We ran LAK on r²SCAN geometries on an O atom (bonded to 1 In and 2 Ga; 3.39 Å from the defect) at an O vacancy (charge +2; the missing O was bonded to 3 In and 1 Ga; nearest metals In at 2.0 Å, In at 2.2 Å, Ga at 2.4 Å, In at 2.8 Å and Zn at 3.6 Å) in amorphous InGaZnO4 of low density (4.75 g/cm³) (remark: such values missed their lab check; a learned potential made the glass; includes a lasting rearrangement of the glass) and found that its ¹⁷O quadrupolar coupling constant C_Q is 4.69 MHz.
We ran PBEsol on r²SCAN geometries on Pd on Ru's site in amorphous Ru72B28 (mean over sites) (remark: not checked against measurements; a learned potential made the glass) and found that its energy of substitution with Pd and Ru chemical potentials taken from the bulk elements is 0.27 eV.
When α-Ga<sub>2</sub>O<sub>3</sub> (R-3c) doped with Si on 3.12% of the Ga sites (1.3×10²¹ cm⁻³) (non-SOC calculation, ordered array of neutral impurities, host at its undoped r2SCAN lattice constants) is calculated with DFT-r2SCAN (remark: not checked against measurements), the number of free electrons per dopant atom is 1.
When the wet chemical oxidation of the Si-Si bond of SiH(SiH<sub>3</sub>)<sub>2</sub>-SiH<sub>3</sub> (Si cluster model) with aqueous H<sub>2</sub>O<sub>2</sub> (2 additional explicit water molecules, 1 M etchant, stepwise oxidation) is calculated with B3LYP-D4/C-PCM (remark: this method missed its lab check), the increase in Gibbs energy at 25 °C across the pair of points setting the barrier in ωB97M-V is 128.8 kJ mol⁻¹.
We ran DFT-r2SCAN on a complex of Al replacing Si and Cl replacing C (Al<sub>Si</sub>–Cl<sub>C</sub>) in 4H-silicon carbide (4H structure, charge state -2, at the carbon site coordinated by 4 Si at 1.88 to 1.90 Å and the silicon site coordinated by 4 C at 1.88 to 1.89 Å) (remark: such values missed their lab check; the frozen core may make Si's shifts 10 to 20% too large) and found that its Si 2p E<sub>B</sub>(defective) − E<sub>B</sub>(pristine) in the initial-state picture for an atom 2.7 Å from the defect centre is 0.34 eV, its initial-state Si 2p core-level binding-energy shift relative to the perfect crystal (single atom 3.1 Å from the defect center, lower value of the 2 inequivalent sites at that distance) is -1.31 eV, its initial-state Si 2p core-level binding energy shift relative to the pristine crystal for an atom 3.1 Å from the defect center (higher value of 2 inequivalent site types at that distance) is -1.17 eV, its mean initial-state Si 2p binding energy shift of 3 atoms at 3.2 Å from the defect centre, relative to the pristine crystal is -0.68 eV and its mean initial-state Si 2p binding energy shift of 3 atoms at 3.8 Å from the defect centre, relative to the pristine crystal is -0.52 eV.
We ran r²SCAN+rVV10 on (111)-oriented bixbyite-phase Y<sub>2</sub>O<sub>3</sub> with HBr adsorbed on its previously bare surface at an areal density of 6.2 nm⁻² (1.94 nm² slab cell) (remark: a rebuilt layer, which a real surface needn't reach) and found that its mean Bader charge per added hydrogen atom bonded to 1 O is 0.60 e and its d_H-O (avg.), added H bound to 1 O is 0.972 Å.
We ran DD-PBE0 on HSE06 geometries on Ca on Ga's site next to Sc on Ga's site in wurtzite GaN (P63mc) (charge 0, spin 1/2, about C1 symmetry, nucleus: Ga with 4 N at 1.93 to 1.95 Å, 3.36 Å from the atom with the most spin) (remark: the isotropic part lacks core polarization) and found that its gallium-69 contact hyperfine constant is -11.8 MHz and its dipolar hyperfine coupling T(⁶⁹Ga) (A∥ = A<sub>iso</sub> + 2T) is 0.53 MHz.
We ran r²SCAN-D4//ωB97X-D3(BJ) on the gas-phase ion-pair formation e⁻ + Mo(NMe2) → Mo⁻ + NMe2⁺ (rearranged) + e⁻ (remark: not checked against measurements) and found that its reaction threshold energy from thermochemistry at 0 K is 7.73 eV.
When a Ga atom (bonded to 5 O; 3.68 Å from the defect) at an O vacancy (charge 0; the missing O was bonded to 2 Ga and 1 Zn; nearest metals Zn at 1.6 Å, Ga at 1.7 Å, Ga at 2.3 Å, Ga at 2.8 Å and Zn at 3.7 Å) in amorphous multicomponent oxide with In, Ga and Zn cations in a mole ratio of 1:2:1 is calculated with HSE06 on r²SCAN geometries (remark: such values missed their lab check; a learned potential made the glass), the C_Q(⁷¹Ga) is -11.9 MHz.
We ran DFT-r2SCAN on a Ga atom (bonded to 4 O; 3.74 Å from the defect) at an O vacancy (charge 0; the missing O was bonded to 3 Ga; nearest metals Ga at 1.6 Å, Ga at 1.6 Å, Ga at 2.7 Å, Ga at 3.1 Å and Ga at 3.6 Å) in glassy Ga<sub>2</sub>O<sub>3</sub> (remark: such values missed their lab check; a learned potential made the glass) and found that its C_Q(⁷¹Ga) is -10.2 MHz and its asymmetry η<sub>Q</sub> of the quadrupole coupling tensor is 0.79.
We ran DFT-r2SCAN on an O atom (bonded to 4 In; to 3 In without the defect; 2.98 Å from the defect) at an O vacancy holding two H (charge +2; as one H on metal and a hydroxyl; the missing O was bonded to 2 In and 1 Ga; nearest metals Ga at 1.8 Å, In at 2.0 Å, In at 2.3 Å, In at 3.2 Å and In at 3.5 Å) in amorphous In-Ga-Zn oxide (In:Ga:Zn = 10:1:1) (remark: not checked against measurements; a learned potential made the glass; without the cell's charged background, about 0.2 eV higher per unit of positive charge; with the core hole its sign may differ) and found that its initial-state O 1s core-level shift (CLS) from the mean O binding energy in the defect-free film is 0.20 eV and its initial-state O 1s core-level binding energy shift relative to the same atom in the defect-free structure is 0.54 eV.
We ran r²SCAN+rVV10 on a short-circuited metal-insulator-metal stack (metal: Mo(110), insulator: wurtzite Al<sub>0.67</sub>Sc<sub>0.33</sub>N(0001)) (8 cation planes thick, ordered alloy with zigzag chains of the rarer cation, bcc Mo strained to fit the film, abrupt single-domain model, with W in place of the metal of the electrode's first plane at its top interface, polarized toward the top interface) (remark: not checked against measurements) and found that its polarisation along the film normal at mid-thickness as a proportion of its bulk value is 103 %.
We ran DFT-r2SCAN on an O atom (bonded to 2 In and 1 Ga; 2.70 Å from the defect) at interstitial H (charge -1; as a hydroxyl; nearest metals In at 2.5 Å, In at 2.6 Å, Ga at 2.6 Å, In at 2.6 Å and In at 2.8 Å) in amorphous multicomponent oxide with In, Ga and Zn cations in a mole ratio of 3:2:1 (remark: such values missed their lab check; a learned potential made the glass; it may ionize in a larger cell; metals trap two of the electrons, and in HSE06 such forms are almost never as stable as charge +1) and found that its ¹⁷O quadrupolar coupling constant C_Q is 3.41 MHz and its asymmetry η<sub>Q</sub> of the quadrupole coupling tensor is 0.79.
We ran DD-RSH-CAM on Li at an interstitial site (Li<sub>i</sub>) in YAG (YAG) and found that its d<sub>min</sub>(Li–O), q = +1 is 1.79 Å and its d<sub>min</sub>(Li–O), q = 0 is 1.80 Å.
We ran DFT-r2SCAN on a complex of K replacing Sn and H at an interstitial site (K<sub>Sn</sub>–H<sub>i</sub>) in alpha-tin monoxide (P4/nmm) (defect charge of 0) (remark: such values missed their lab check) and found that its O 1s E<sub>B</sub>(defective) − E<sub>B</sub>(pristine) in the initial-state picture for an atom 0.9 Å from the defect centre is 0.79 eV, its mean initial-state O 1s binding energy shift of 2 atoms at 2.6 Å from the defect centre, relative to the pristine crystal is -0.35 eV, its O 1s E<sub>B</sub>(defective) − E<sub>B</sub>(pristine) in the initial-state picture for an atom 3.0 Å from the defect centre is -0.11 eV, its O 1s E<sub>B</sub>(defective) − E<sub>B</sub>(pristine) in the initial-state picture for an atom 3.1 Å from the defect centre is -0.09 eV, its O 1s E<sub>B</sub>(defective) − E<sub>B</sub>(pristine) in the initial-state picture for an atom 3.4 Å from the defect centre is -0.53 eV and its O 1s E<sub>B</sub>(defective) − E<sub>B</sub>(pristine) in the initial-state picture for an atom 4.1 Å from the defect centre is 0.11 eV.
When gaseous V(SMe)4 (name: tetrakis(methanethiolato)vanadium) is calculated with B2GP-PLYP-D3(BJ)//ωB97X-D3(BJ) (remark: not checked against measurements; spin-contaminated), the vertical detachment energy (VDE) of the anion is 2.01 eV.
When the reaction Si-H* + InMe3 → Si-InMe2* + CH4 (ligand exchange on a hydrogen-ended surface) on Si(110), with one H on each top Si atom (1.25 nm² cell) is calculated with HSE06-D3(BJ)//r²SCAN+rVV10 with a ωB97M-V cluster correction (remark: not checked against measurements), the pre-reaction adsorption energy (negative = energetically favorable) is -0.52 eV, the energy of the separated products relative to the separated reactants is -1.20 eV, the ΔE<sub>rxn</sub> from separated reactants to products still adsorbed on the surface is -1.32 eV and the energy required to desorb the gaseous product is 0.12 eV.
When an O atom (bonded to 3 In; 3.33 Å from the defect) at an O vacancy (charge 0; the missing O was bonded to 3 In and 1 Ga; nearest metals In at 1.7 Å, Ga at 1.8 Å, In at 2.2 Å, In at 2.6 Å and Ga at 3.0 Å) in amorphous oxide of In and Ga in the atomic ratio 1:1 is calculated with DFT-r2SCAN (remark: such values missed their lab check; a learned potential made the glass), the ¹⁷O quadrupolar coupling constant C_Q is 5.18 MHz and the asymmetry η<sub>Q</sub> of the quadrupole coupling tensor is 0.58.
When a complex of S replacing O and an O vacancy (S<sub>O</sub>–V<sub>O</sub>) in monoclinic hafnium oxide (P2<sub>1</sub>/c) (at O sites with 3 Hf neighbors (average 2.08 Å) and 3 Hf neighbors (average 2.08 Å), spin moment 0 μB in the 0 charge state and 1 μB in the -1 charge state, with the 0 charge state in a metastable structure) is calculated with HISS (remark: one charge is never the lowest (negative U); this method missed its lab check), the (0/1-) charge transition level above the VBM is 6.06 eV and the (0/1-) charge transition level below the CBM is 0.51 eV.
We ran r²SCAN+rVV10//rev-vdW-DF2 on CH3 adsorbed on Si-terminated MnP-type RhSi(011) (axes b < a < c) precovered with 4.4 PF3 per nm² (slab cell with a surface area of 1.58 nm²) (remark: the same calculation in rev-vdW-DF2 missed its lab check on clean surfaces) and found that its adsorption energy, with more negative values meaning stronger binding is -2.36 eV and its change in E<sub>ads</sub> with respect to the pristine surface (positive = less strongly bound) is 0.22 eV.
When WO<sub>2</sub>Cl<sub>2</sub>* dissociation into WOCl<sub>2</sub>* and O* on the Si-terminated (112) surface of tetragonal WSi<sub>2</sub> with 18.5 preadsorbed W atoms per nm² (slab cell with a surface area of 1.24 nm²) is calculated with r²SCAN+rVV10//rev-vdW-DF2 (remark: the same calculation in rev-vdW-DF2 missed its lab check on clean surfaces' barriers; the surface itself rearranges; an adsorbed state may be short-lived; it may split as it lands; the barrier may be too high, as the path starts above the reactants' lowest state; the layer is metastable; only an estimate, as no saddle converged; further bonds break past the saddle), the E<sub>a</sub> from the adsorbed reactant is 1.17 eV.
When a Ge dangling bond (backed by three Ge) (charge -1; 0.5 Å into the Ge from the interface; nearest its centre are Ge at 0.0 Å, Ge at 2.5 Å and Ge at 2.5 Å) in a stack of nitrided GeO<sub>2</sub>/Ge(001) is calculated with PBEsol on HSE06 geometries (remark: atoms' shifts narrowly missed their lab check; one small model of the interface), the defect-induced initial-state Ge 2p binding-energy shift for one atom 4.1 Å from the defect center (higher-valued of 2 site types at that distance) is -0.25 eV and the defect-induced initial-state Ge 2p core-level shift for one atom 4.2 Å from the defect center is -0.29 eV.
We ran r²SCAN+rVV10 on monoclinic (P21/c) HfO2 with Al on 9.38% of the cation sites and P on 9.38% of the cation sites (stress-free, one quasi-random Hf26Al3P3O64 cell) and found that its one third of the trace of the static dielectric tensor at fixed strain is 16.8, its smallest principal component of the clamped static dielectric tensor is 14.2, its intermediate principal clamped static permittivity ε^S is 16.0 and its highest principal static k value at fixed strain is 20.3.
When interstitial oxygen near the interface of amorphous Al<sub>2</sub>O<sub>3</sub> on (-201) β-Ga<sub>2</sub>O<sub>3</sub> (a-Al<sub>2</sub>O<sub>3</sub> side, 3.1 Å from interface 1, nearest neighbors 2 Al and 1 O (q = +2), 3 Al (q = -2)) is calculated with DFT-HSE06 (remark: one site in one model; its depth differs with its charge), the net spin magnetic moment in charge state +1 is 1 Bohr magnetons, the minimum bond length at the O atom (O–O bond), charge state +1 is 1.286 Å, the IAO atomic charge of O for the defect in charge state +1 is -0.14 e and the highest Hirshfeld atomic spin density, on O, q = +1 is 0.51 Bohr magnetons.